When the gas-phase dissociation Ti(CF3)(OMe)3 → Ti(OMe)3 + CF3 is calculated with ωB97M-V//ωB97X-D3(BJ) (remark: not checked against measurements), the bond dissociation energy at 0 K is 2.58 eV.